Simulation summary

Within N12, triclinic ordered Hf₀.₅Zr₀.₅SSe (P1, no. 1) (remark: doubtful: it includes the strain energy of another functional's geometry) is found to have an energy relative to the Cm ordering of 0.059 meV/atom.

Within HSE12s, triclinic ordered Al₀.₂₅Ga₀.₇₅Te₀.₂₅Se₀.₂₅S₀.₅ (P1, no. 1) (P1 ordering, 50% unlike pairs) (remark: doubtful: it includes the strain energy of another functional's geometry) is found to have an energy relative to the Cm ordering of 11.92 meV/atom.

orthorhombic K₃NbO₂SeS (Cmc2₁, no. 36) was studied in hybrid DFT (HSE06), where its energy relative to the Cm ordering equals 0.427 meV/atom.

Within MACE-MPA-0 (machine-learned potential), triclinic Sr₂BiSbO₂S₃ (P-1, no. 2) (P-1 ordering, 60% unlike pairs) is found to have an energy relative to the Cm ordering of -0.035 meV/atom.

monoclinic ordered Hf₀.₂₅Zr₀.₇₅Si₂ (Pm, no. 6) was studied in HSE12 (remark: doubtful: it includes the strain energy of another functional's geometry), where its energy relative to the Cm ordering equals 0.126 meV/atom.

triclinic BiSbS₄ (P1, no. 1) (P1 ordering, 50% unlike pairs) was studied in HSE06+D3 (remark: doubtful: the cells may differ in a second way, such as a distortion that only some of them made, so their differences needn't come from the stated change), where its energy relative to the Cm ordering equals 0.642 meV/atom.

Within optPBE-vdW, Cu2ZnGeSTe3 (Amm2) (remark: doubtful: it includes the strain energy of another functional's geometry) is found to have an energy relative to the Cm ordering of 25.03 meV/atom.

Hf2NbVN4 (P-1) (P-1 order with 80% unlike pairs) was studied in hybrid DFT (HSE06) (remark: doubtful: it includes the strain energy of another functional's geometry), where its energy relative to the Cm ordering equals -8.145 meV/atom.